Computed values

TiNbC2 (space group I41/amd) was studied in r2SCAN meta-GGA, where its magnetic moment per atom equals 0.00 μB per atom.
Within r²SCAN+rVV10, tetragonal Pt$_3$Zn$_2$Te (space group I4/mmm) is found to have a magnetic moment per atom of 0.00 μB per atom.
Within r²SCAN+rVV10, rhombohedral CsYO$_2$ (space group R$\bar{3}$m) is found to have a magnetic moment per atom of 0.00 μB per atom.
orthorhombic Ca$_3$YGe$_2$SbTeO$_{14}$ (space group Pmna) was studied in HSE06 hybrid DFT, where its magnetic moment per atom equals 0.00 μB per atom.